the reaction TiI3* → TiI2* + I* on Si/Ti-terminated Ti5Si3(0001) | rev-vdW-DF2 (remark: this method missed its lab check; the saddle is mainly another motion than the bond's breaking) | activation barrier from the adsorbed reactant 0.04 eV
the reaction cyclo[C(CH2CH3)CH2CH2CH2CH2]* → cyclo[C(CH2CH3)CH2CH2CH2CH]* + H* on Ni(111) | RPBE//rev-vdW-DF2 | activation barrier from the adsorbed reactant 0.61 eV
bond scission of adsorbed CH3COH that gives CH2COH* and H* on rhodium (111) | rev-vdW-DF2 (remark: this method missed its lab check) | activation barrier from the adsorbed reactant 0.49 eV
the reaction CF3C(O)O* → CF2C(O)O* + F* on Ru(0001) | optB88-vdW//rev-vdW-DF2 (remark: the same calculation in rev-vdW-DF2 missed its lab check) | activation barrier from the adsorbed reactant 0.97 eV
the reaction CH3C(CH3)NH* → CH3C(CH3)N* + H* on Mo(321) | rev-vdW-DF2 (remark: this method missed its lab check) | activation barrier from the adsorbed reactant 0.82 eV | energy of the transition state relative to the gas-phase reactant -1.55 eV
the reaction MoO(OH)Cl* → Mo(OH)Cl* + O* on Mo/N-terminated β-Mo2N(001) | rev-vdW-DF2 (remark: this method missed its lab check) | activation barrier from the adsorbed reactant 1.22 eV
surface decomposition of CH3Cl* to CH3* + Cl* on the Si termination of NiSi2(111) | r2SCAN+rVV10//rev-vdW-DF2 (remark: the same calculation in rev-vdW-DF2 missed its lab check) | activation barrier from the adsorbed reactant 0.86 eV | energy of the transition state relative to the gas-phase reactant 0.60 eV
scission of CH3NH* into CH3N* and H* on γ-TiAl(110) terminated by Al | r2SCAN+rVV10//rev-vdW-DF2 (remark: the same calculation in rev-vdW-DF2 missed its lab check; the slab's lower magnetic state isn't used) | activation barrier from the adsorbed reactant 0.87 eV
the reaction Ti(CH3CH(CH3)O)3N* → Ti(CH3CH(CH3)O)2N* + CH3CH(CH3)O* on N/Ti-terminated TiN(100) | RPBE//rev-vdW-DF2 | activation barrier from the adsorbed reactant 1.01 eV
bond scission of adsorbed CH2CCH that gives CH2CC* and H* on copper (111) | r2SCAN+rVV10//rev-vdW-DF2 (remark: the same calculation in rev-vdW-DF2 missed its lab check) | activation barrier from the adsorbed reactant 1.41 eV
reaction Ni(EtCp)* → Ni* + (EtCp)* on Al/Ni-terminated NiAl(110) | rev-vdW-DF2 (remark: this method missed its lab check) | activation barrier from the adsorbed reactant 1.77 eV
the reaction Al(Me-amd)I2* → Al(Me-amd)I* + I* on Al-terminated θ-CuAl2(001), Me-amd: N,N'-dimethylacetamidinate | RPBE//rev-vdW-DF2 | activation barrier from the adsorbed reactant 0.04 eV | energy of the transition state relative to the gas-phase reactant -0.02 eV